| compound | system | method | remark | result |
|---|---|---|---|---|
| Al(C2H5)2Cl(ads) → Al(C2H5)Cl(ads) + C2H5(ads) on mixed-terminated (Al/Rh) RhAl(110) | - | optB88-vdW//rev-vdW-DF2 | the same calculation in rev-vdW-DF2 missed its lab check | activation barrier from the adsorbed reactant 0.34 eV; energy of the transition state relative to the gas-phase reactant -1.43 eV |
| Mo vacancy near the interface of h-BN on monolayer MoS2 | z = 3.1 Å into the ML MoS2 from interface 2, site with 6 S nearest neighbours | r²SCAN+rVV10 | one site in one model; one charge is only metastable; the carrier is trapped on other atoms nearby; not converged with the cell's size; the same calculation in HSE06 missed its lab check | transition level above valence band of monolayer MoS2 (-2/-3) 2.10 eV |
| monoclinic (P21/c) HfO2 with Yb on 6.25% of the cation sites and compensating vacancies on 1.56% of the O sites | stress-free, one quasi-random Hf30Yb2O63 cell | HSE | not checked against measurements; 4f levels left out | theoretical band gap (counting any defect levels) 5.19 eV |
| deposition reaction MoI4 + 6 SiH3Cl → MoSi2 + SiI4 + 3 SiCl2 + 9 H2 (solid MoSi2, all other species gaseous) | - | r²SCAN+rVV10//rev-vdW-DF2 | this method missed its lab check, putting depositions too far uphill | electronic reaction energy 1.75 eV; reaction free energy with each gas at 1 bar (200 °C) -1.72 eV; reaction free energy with each gas at 1 bar (300 °C) -2.35 eV; reaction free energy with each gas at 1 bar (400 °C) -2.99 eV |